DFT results

| compound | symmetry | theory | density of states within about 0.4 eV of the Fermi level [states/eV per atom] |
|---|---|---|---|
| hexagonal Sc3PdPt2Sn3 | P-62m | LDA (VWN) | 0.400 |